Calculated properties

According to PBEsol, a free-standing 2D crystal of Mo2S2SeTe (+0.8% biaxial strain in its plane) has an optical absorption of the free-standing film at λ = 589 nm of 12.61 % and an optical absorption of the free-standing film at λ = 193 nm of 9.959 %.
At the PBEsol level, a sheet of Pb2SeTe shows an optical absorption of the free-standing film at λ = 589 nm of 29.19 % and an optical absorption of the free-standing film at λ = 193 nm of 6.087 %.